Task: estimate the r2SCAN meta-GGA result for an O atom (bonded to 2 In and 1 Ga; 3.33 Å from the defect) at interstitial H (charge -1; as a hydroxyl; nearest metals Zn at 2.5 Å, In at 2.8 Å, Ga at 2.9 Å, In at 2.9 Å and Ga at 3.5 Å) in InGaZnO4 (amorphous, low density, 4.75 g/cm³) (remark: such values missed their lab check; a learned potential made the glass; it may ionize in a larger cell; metals trap two of the electrons, and in HSE06 such forms are almost never as stable as charge +1; includes a lasting rearrangement of the glass).
Answer: quadrupole coupling C_Q of ¹⁷O 5.14 MHz and field-gradient asymmetry η 0.38